Q: What does r2SCAN with independent particles and HSE06's gap, at long wavelengths give for Zn3In2O6 in P1?
A: The long-wave birefringence by independent particles is 0.029 and the long-wave refractive index by independent particles is 1.97.

Q: What does r2SCAN with independent particles and HSE06's gap, at long wavelengths give for CsMnH3 in P6_3/mmc?
A: The long-wave birefringence by independent particles is 0.219 and the long-wave refractive index by independent particles is 1.90.